Simulation summary

compound  system  theory  remark  result
pristine (111) facet of Al  ordered monolayer of the thiol C6H5F9S (R-SH → RS* + ½ H2, R = 1H,1H,2H,2H-perfluorohexyl), 2.9 molecules per nm², 1 per cell  rev-vdW-DF2  this kind of calculation missed its lab check; such tilts were far too large  tilt of the tails from the surface normal 54 degrees
a-In–Ga–Zn–O with cation ratio In:Ga:Zn = 3:2:1  O atom (bonded to 1 In and 2 Ga; 2.74 Å from the defect) at an O vacancy (charge 0; the missing O was bonded to 2 In and 2 Ga; nearest metals Ga at 1.7 Å, Ga at 1.8 Å, In at 2.0 Å, In at 2.4 Å and In at 3.5 Å)  LAK on r²SCAN geometries  such values missed their lab check; a learned potential made the glass; includes a lasting rearrangement of the glass  quadrupole coupling C_Q of ¹⁷O 4.55 MHz
amorphous In-Ga oxide (In:Ga = 3:1)  In atom (bonded to 5 O at 2.02 to 2.24 Å), defect-free, quenched sample 6  DFT (r2SCAN)  such values missed their lab check, which had only other elements; a learned potential made the glass  quadrupole coupling C_Q of ¹¹⁵In 307 MHz; field-gradient asymmetry η 0.60
single Cr atom on unsupported pristine trigonal-prismatic (1H) monolayer MoS2 at 2% equibiaxial tensile strain  -  HSE06+rVV10 on r²SCAN+rVV10 geometries  the same calculation in r2SCAN+rVV10 missed its lab check  binding energy (at its deepest site, against the free atom, positive if bound) 1.50 eV; energy relative to the free atom (at the transition state for passing through) 1.20 eV